Simulation summary

Task: estimate the DFT (r2SCAN) result for N interface diffusion at the Ir(111) ∥ TaN(0001) CSL interface (WC-type TaN, Ta termination) (commensurate 16:13 interface supercell, rotated 13.9°, TaN strained 2.7%/2.7%) (remark: this method missed its lab check; an idealized interface).
Answer: energy of N in the substitutional position above its ground-state configuration there 0.99 eV and E(N_i) − E(most stable N state there) 0.00 eV

Q: What does RPBE give for N diffusion along the Σ11 (113)[1-10] symmetric tilt grain boundary in bcc Mo (remark: the same calculation in r2SCAN missed its lab check)?
A: The energy of N in the substitutional position above its ground-state configuration there is 1.01 eV and the E(N_i) − E(most stable N state there) is 0.00 eV.

Q: What does DFT (r2SCAN) give for nitrogen diffusion along the Σ=5 (001) twist boundary of face-centred cubic Ir (remark: this method missed its lab check)?
A: The energy of N in the substitutional position above its ground-state configuration there is 0.92 eV and the E(N_i) − E(most stable N state there) is 0.00 eV.

Q: What does DFT (r2SCAN) give for N diffusion along the coincidence interface of Ru(0001) with TiN(001) (commensurate 16:11 interface supercell, rotated 4.3°, TiN strained 3.1%/-0.2%) (remark: this method missed its lab check; an idealized interface)?
A: The energy of N in the substitutional position above its ground-state configuration there is 0.14 eV and the E(N_i) − E(most stable N state there) is 0.00 eV.